Computed values

Crystal  Symmetry  System  Theory  Result
orthorhombic Au₂SiSe₃  Cmc2₁, no. 36  constrained to the Ag₂SiSe₃ lattice  PBEsol+D3(BJ)  calculated minimum direct band gap 1.427 eV
tetragonal Ba₂CdSe₂F₂  P-4m2, no. 115  [100], [001] shear strain component = +2.4%  DFT-HSE06  calculated minimum direct band gap 2.893 eV; median optical excitation energy 6.701 eV; ΔE vs. the undeformed cell 1.318 meV/atom; shear stress τ 0.703 GPa
C6H10Se6  C2  at 6 GPa  evGW0@PBEsol  calculated minimum direct band gap 2.104 eV
C12H4F4Cl2O2  P-1  at 3 GPa  SOGGA  calculated minimum direct band gap 1.017 eV
Pb2HgS2Cl2  C2/m  +3% biaxial strain in the (001) plane, other dimensions held  optB88-vdW  calculated minimum direct band gap 2.298 eV
monoclinic C₆H₁₈Si₂Te  C2/c, no. 15  -  rVV10  calculated minimum direct band gap 3.746 eV
tetragonal CaSnS₂  P4/nmm, no. 129  initial symmetry P21/m  rMS-RPBEl  calculated minimum direct band gap 0.691 eV
orthorhombic Au₂CdGeS₄  Pmn2₁, no. 31  (100) in-plane biaxial strain of +1.6%, no out-of-plane cell relaxation  DFT-HSE06  calculated minimum direct band gap 2.366 eV